| crystal | system | functional | remark | removal energy (at the easiest site found, with any ligands taken from the surface) [eV] |
|---|---|---|---|---|
| initially unpassivated, dimerized silicon (100) in the buckled p(2×2) structure, after adsorbing 1.7 bromine atoms per nm² | removal of one surface atom as SiBr2(g), 1.18 nm² cell | rev-vdW-DF2//r2SCAN+rVV10 | not checked against measurements; an upper bound | 4.85 |